First-principles data

the TaF5/C54-TiSi2(001) adsorption system with a bare substrate (associative (non-dissociative) adsorption at 0.64 nm⁻²) was studied in r2SCAN+rVV10 (remark: the thin slab distorts; the surface is metastable, as it has a lower form; at best metastable, as a reacted form is lower in r2SCAN+rVV10), where its shortest bond from adsorbate Ta to surface Si equals 2.62 Å, its shortest bond from adsorbate F to surface Ti equals 2.02 Å and its largest change in Ta-F bond length on adsorption equals 0.203 Å.